Task: estimate the CCSD(T)//PBE0-D3(BJ) result for the gas-phase reaction CuCp(NH3) → CuCp + NH3.
Answer: bond dissociation enthalpy at 298 K 158.0 kJ/mol

Q: What does HSE06 on r²SCAN+rVV10 geometries give for layered hexagonal phase of AlN with an yttrium cation fraction of 4.17%, constrained to stay flat (zero stress, one Al46Y2N48 special quasirandom structure (SQS)) (remark: not checked against measurements)?
A: The relative energy (wurtzite phase = 0) is 218.1 meV per formula unit.

Task: estimate the r²SCAN+rVV10 result for OH on β-Si3N4(0001) (6.0 F/nm², 6.0 NH/nm²) (intact molecule, surface coverage 0.67 nm^-2) (remark: the gap nearly closes, so it's sensitive to the cell and method; a bond of the surface opens).
Answer: dispersion component of the adsorption energy from the nonlocal correlation functional -0.11 eV, ΔZPE of adsorption 0.17 eV and largest harmonic wavenumber of the adsorbed species 3596 1/cm

Q: What does ωB97X-D3(BJ) give for gaseous ZrCl4(NMe3)⁻ (doublet, anion of: tetrachloro(trimethylamine)zirconium)?
A: The charge on the Zr atom from Hirshfeld population analysis (HPA) is 0.34 e, the minimum Hirshfeld charge on a single Cl atom is -0.39 e, the maximum Hirshfeld atomic charge q_max(Cl) is -0.31 e, the Hirshfeld charge on the trimethylamine ligand is 0.01 e, the Hirshfeld spin population ρ_spin(Zr) is 0.79 and the minimum Cl atomic spin population (Hirshfeld) is 0.02.

Task: estimate the r²SCAN+rVV10//rev-vdW-DF2 result for SiCl2I adsorbed on the Si-terminated NbSi2(10-12) surface (remark: the same calculation in rev-vdW-DF2 missed its lab check).
Answer: formation energy ΔEf with respect to gaseous HCl, SiH4, HI and H2 -3.51 eV

Task: estimate the r²SCAN+rVV10 result for one Ir atom on free-standing monolayer 1T-HfSe2 with one Se vacancy in the upper face (where it lands from above) (remark: this method missed its lab check).
Answer: height above the mid-plane of the sheet 1.53 Å

Task: estimate the r2SCAN result for diffusive transport of nitrogen along the Rh(111)/TiN(111) coincidence interface (TiN terminated by Ti) (16:13 lattice match, 13.9° rotation, strains of -0.4% and -0.4% in TiN) (remark: this method missed its lab check; an idealized interface).
Answer: energy barrier for interstitial nitrogen migration parallel to [-101] 2.10 eV and energy barrier for interstitial nitrogen migration parallel to [1-21] 2.10 eV

Task: estimate the optB88-vdW//r²SCAN+rVV10 result for tetrakis(dimethylamido)hafnium adsorbed on a full inhibitor layer of trimethoxy(propyl)silane (bound by Si(nPr)(OMe)3 + H* → SiC5H13O2* + CH4O; 2.8 per nm²), less one molecule per cell, on amorphous SiO2 with 4.1 OH per nm² (1.45 nm² cell) (remark: not checked against measurements; one patch of a glass that a learned potential made; the slab has a lower form).
Answer: E_ads of the molecule (negative = bound) -1.24 eV

Task: estimate the rev-vdW-DF2 result for a 3-atom Ni nanocluster on the CH3-capped Si(111) surface, one CH3 per top Si atom (lowest-energy geometry found, no chemical reaction with the support) (remark: the same calculation in r2SCAN+rVV10 missed its lab check; an atom lies within the surface; the program warned about an electronic state; the flat form isn't level).
Answer: average binding energy per atom of the supported cluster, free-atom reference (positive = bound) 4.24 eV

Task: estimate the r²SCAN-D4//ωB97X-D3(BJ) result for the gas-phase dissociation 4-NCC6H4NH2 → C6H6N (SMILES Nc1cc[c]cc1) + CN (parent molecule: 4-aminobenzonitrile) (remark: not checked against measurements).
Answer: ΔE_diss(0 K) 5.78 eV

Q: What does rev-vdW-DF2//r²SCAN+rVV10 give for the reaction C5H7O2* + H* → Hacac at a full inhibitor layer of acetylacetone (enol) (bound by Hacac + OH* → C5H7O2* + H2O; 2.0 per nm²) on amorphous TiO2 with 4.1 OH per nm² (1.46 nm² cell) (remark: r2SCAN+rVV10 missed its lab check on layers' densities and losses; a higher saddle may lie on the way; one patch of a glass that a learned potential made)?
A: The activation energy is 0.40 eV.

Task: estimate the HSE06-D3(BJ)//r²SCAN+rVV10 result for the reaction [C5HF6O2]* + HfCp(NMe2)3 → NMe2* + [C5HF6O2]Hf(C5H5)(NMe2)2* (HfCp(NMe2)3 = (cyclopentadienyl)tris(dimethylamido)hafnium) at a full inhibitor layer of hexafluoroacetylacetone (enol) (bound by Hhfac + OH* → C5HO2F6* + H2O; 2.5 per nm²), less one molecule per cell, on amorphous HfO2 with 6.7 OH per nm² (1.19 nm² cell) (remark: not checked against measurements; from a constrained structure, not a true saddle; one patch of a glass that a learned potential made; the reference layer relaxed to a lower form).
Answer: transition-state energy relative to the separated reactants 1.25 eV and activation barrier from the adsorbed state 2.26 eV

Task: estimate the CCSD(T)//ωB97X-D3(BJ) result for the reaction IrBr(CO)2(g) + e⁻ → IrBr(CO)⁺(g) + CO(g) + 2e⁻ (remark: not checked against measurements).
Answer: thermochemical threshold at 0 K 11.53 eV

Task: estimate the transition-state theory on optB88-vdW//r²SCAN+rVV10 result for the reaction SiH2I2 → SiHI2* + H* at a full inhibitor layer of butanethiol (bound by BuSH → C4H9S* + ½ H2; 6.1 per nm²) on bare (111) face of copper (cell footprint 1.48 nm², gas pressure set to 10 Pa) (remark: not checked against measurements; a higher saddle may lie on the way; an unconfirmed saddle; other bonds change too; the inhibitors move aside, over an unknown barrier; with estimated vibrations).
Answer: Arrhenius activation energy of the surface reaction starting from the adsorbed state at 400 °C 2.68 eV, log10 k_fwd (k_fwd in s⁻¹, adsorbed reactant) at 400 °C -5.9, base-10 logarithm of the reverse rate coefficient in s⁻¹ at 400 °C 10.5 and log10 of the probability of reaction per gas-surface collision at 400 °C -20.6

Task: estimate the DLPNO-CCSD(T)/CBS//B3LYP-D4 plus ωB97M-V/SMD solvation result for the reaction HCl + Si(OH)3(OHf(OH)3) → Si(OH)4 + HfCl(OH)3 in aqueous solution (purely implicit solvation in pure water, undissociated molecules at 1 M) (remark: checked against only a few measurements).
Answer: ΔG_rxn at 25 °C -24.2 kJ/mol

Task: estimate the harmonic transition-state theory on optB88-vdW//rev-vdW-DF2 result for the loss of one H atom from adsorbed CH3C(CH)NCHCHN to the Al/Ni-terminated NiAl(110) surface, leaving CH3C(C)NCHCHN* and H* (remark: the same calculation in rev-vdW-DF2 missed its lab check on barriers).
Answer: log₁₀ of the forward rate constant kf (s⁻¹) at 200 °C 5.0, log₁₀ of the forward rate constant kf (s⁻¹) at 300 °C 6.4, log₁₀ of the forward rate constant kf (s⁻¹) at 400 °C 7.4 and common logarithm of the rate constant of the back reaction in s⁻¹ per site, at 300 °C and unit coverages 8.5